First-principles data

| compound | space group | system | theory | remark | result |
|---|---|---|---|---|---|
| W<sub>5</sub>Mo<sub>4</sub> | I4/mmm, no. 139 | +4.5% [110] uniaxial strain, lateral dimensions fixed | r²SCAN | - | average DOS within approximately ±0.2 eV of the Fermi level 0.474 states/eV per atom; E(ε) − E(0) 44.15 meV per atom; uniaxial stress (tension positive) 19.05 GPa |
| Mg<sub>3</sub>MnO<sub>4</sub> | Cmmm, no. 65 | - | GGA-PBEsol | not the ground state | volume 9.7 Å³/atom |
| Ti<sub>3</sub>Pd<sub>5</sub> | P4/mmm, no. 123 | - | rev-vdW-DF2 | - | average DOS within approximately ±0.2 eV of the Fermi level 0.700 states/eV per atom |
| Ag<sub>2</sub>MgSnSTe<sub>3</sub> | Cc, no. 9 | - | r²SCAN | - | K<sub>0</sub> 41 GPa |
| AuGaSeTe | R3m | on the lattice of TlGaSeTe | HSE06+D3(BJ) | - | calculated band gap 0.00 eV |
| RhAu<sub>3</sub>Cu<sub>4</sub> | I4/mmm, no. 139 | - | r²SCAN | - | average DOS within approximately ±0.2 eV of the Fermi level 0.347 states/eV per atom; arithmetic mean of the Voigt and Reuss shear moduli 46.02 GPa; Young's modulus (Voigt–Reuss–Hill average) 126.6 GPa; C11 238.6 GPa; C12 115.4 GPa; C13 161.0 GPa |
| NiRhPdGa | F-43m, no. 216 | - | GGA-PBEsol | - | unit cell dimension a 5.927 Å; D<sub>calc</sub> 10.77 g/cm3; avg. NN distance r<sub>NN</sub> 2.566 Å; d<sub>min</sub>(Pd–first shell) 2.566 Å; maximum first-shell Pd–neighbour separation r<sub>max</sub> 2.566 Å |
| MoCu<sub>8</sub> | I4/mmm, no. 139 | - | HSE06 | - | calculated band gap 0.00 eV |
| Rb<sub>2</sub>AgRuF<sub>6</sub> | Fm-3m, no. 225 | same cell size and shape as Rb<sub>2</sub>KRuF<sub>6</sub> | r²SCAN | - | magnetization M 0.10 μ_B/atom |
| WGe<sub>2</sub> | Fddd, no. 70 | - | optB88-vdW | - | volume 15.6 Å³/atom |
| MgZn<sub>4</sub>SSe<sub>4</sub> | R3m, no. 160 | - | GW (G0W0@r²SCAN) | - | calculated minimum direct band gap 2.856 eV |
| t-ZrO<sub>2</sub> | - | [001]–[110] shear strain: +0.75% | MS1 | - | m<sub>e</sub>* 0.84 m_0 |